First-principles data

DFT-r2SCAN predicts that cubic Ag12Sb4S13 (I-43m, #217) has an electrons per atom (filled shells, Ag 4d) of 9.8, a band centre from the Fermi level (filled shells, Ag 4d) of -3.22 eV, an electrons per atom (filled shells, Sb 5s) of 1.8, a band centre from the Fermi level (filled shells, Sb 5s) of -8.59 eV, an electrons per atom (filled shells, Sb 5p) of 2.6 and an electrons per atom (filled shells, S 3p) of 4.8.

r²SCAN+rVV10 predicts that monoclinic Fr2Ga2As2Se (C2/m, #12) has an electron density of states mass of 0.69 m_e, an effective density of conduction states at 300 K of 1.4e+19 per cm³, a distance to the next conduction band of 1.24 eV, a hole mass of 0.62 m_e, a hole density of states mass of 1.1 m_e and an effective density of valence states at 300 K of 3e+19 per cm³.

DFT-r2SCAN gives AgGaSn (P4/nmm) a states at Fermi level with spin-orbit coupling of 0.36 per eV per atom.

DFT-r2SCAN predicts that monoclinic Sr2Ir (C2/m, #12) has an absorption of a small sphere in water (400 to 700 nm) of 20 μm²/μm³ and an absorption of a small sphere in water (700 to 1350 nm) of 7.9 μm²/μm³.